DFT results

formula & space group & theory & remark & result \\
\hline
half-Heusler ZrRuTe & - & LDA & - & wavenumber of the lowest-lying optical phonon at the Brillouin zone centre (negative if imaginary) 186.8 cm^-1; signed birefringence (n_ε − n_ω) 0.000 \\
cubic CrGe₄ & Im3̄m & GAM & without LO-TO splitting & highest phonon wavenumber at q = 0 (without LO–TO splitting) 310 cm^-1 \\